Calculated properties

crystal & case & functional & result \\
\hline
the reactant complex of the gas-phase protolysis In(CH3)3 + PH3 → In(CH3)2(PH2) + CH4 & singlet & ωB97X-D3(BJ) & In-C distance (bond that the reaction breaks) 2.17 Å; In-C Mayer bond order (bond that the reaction breaks) 1.03; H-P distance (bond that the reaction breaks) 1.41 Å; H-P Mayer bond order (bond that the reaction breaks) 0.97; In-P distance (bond that the reaction forms) 2.79 Å; In-P Mayer bond order (bond that the reaction forms) 0.25 \\
gaseous InMe2(iPr-amd) & name: (N,N'-diisopropylacetamidinato)dimethylindium & ωB97X-D3(BJ) & In-C distance (center to ligand) 2.145 Å; In-N distance (center to ligand) 2.217 Å; C-In-C angle 131 degrees; C-In-N angle 111 degrees; N-In-N angle 60 degrees \\